Computed values

formula	system	theory	remark	q(E_F = E_VBM), 4H-SiC [e]	stable charge state at the CBM of 4H-SiC [e]
a C dangling bond (backed by three Si) with added NH2 near the interface of SiO2 on the polar faces of 4H-SiC	1.0 Å into the 4H-SiC from interface 2, the C face, (000-1), of 4H-SiC against SiO2	HSE06 hybrid DFT	one site in one model; shallow levels aren't counted; a lower structure may be missing; its depth differs with its charge	1	0.00